Task: estimate the MACE-MPA-0 (machine-learned potential) result for Ag2 Ni1 Sn1 (P4/mmm).
Answer: G_VRH 23.37 GPa, Young's modulus (Voigt–Reuss–Hill average) 64.38 GPa, C11 111.0 GPa, C12 94.62 GPa, C13 67.20 GPa and C33 112.5 GPa

Q: What does r2SCAN give for Al3NPAs (Imm2) (-1% biaxial strain in the (001) plane)?
A: The cell volume per atom is 16.9 Å3/atom.

Q: What does optB88-vdW give for K2BaCdBiSb (I212121)?
A: The cell volume per atom is 41.2 Å3/atom.

Q: What does HSE06 give for Co4 Ni1 Pt1 (P6/mmm)?
A: The calculated bandgap energy is 0.00 eV.

Q: What does HSE06 give for Cs2 Pd1 Se2 (Immm)?
A: The formation energy from the elements is -1.04 eV atom⁻¹.

Q: What does r2SCAN give for HfNiBi (F-43m) (+1.5% biaxial strain in the (110) plane) (remark: without LO-TO splitting)?
A: The highest-frequency Γ mode without LO–TO splitting is 187 cm^-1.

Q: What does HSE12s give for Li1 Pb1 Rh1 Zr1 (F-43m) (on the lattice of LiZrRhSn)?
A: The calculated bandgap energy is 1.52 eV.

Q: What does PBEsol give for Ca2 Pt1 Se1 (P4/mmm)?
A: The bulk elastic modulus is 55 GPa.